TbY3O6 (Ia-3) was studied in HSE06, where its V/N equals 14.9 Å^3/atom.